DFT results

1. FeNiPt2 in P4/mmm: PBEsol (remark: doubtful: the cell and its end members may not have kept one structure) mixing energy relative to FeNi3 and FePt3 in the Pm-3m structure -44.38 meV/atom
2. FeNi2Pt in P4/mmm: EAM (force field) mixing energy relative to FeNi3 and FePt3 in the Pm-3m structure -62.29 meV/atom